Compound  Symmetry  System  Method  Seebeck coefficient S at T = 600 K and doping concentration 1e+18 cm⁻³ [uV/K]  Seebeck coefficient S at T = 600 K and doping concentration 1e+19 cm⁻³ [uV/K]  Seebeck coefficient S at T = 600 K and doping concentration 1e+20 cm⁻³ [uV/K]  Seebeck coefficient S at T = 600 K and doping concentration 1e+21 cm⁻³ [uV/K]
Li3N  P6/mmm  holes  HSE06 + SOC  716  518  323  147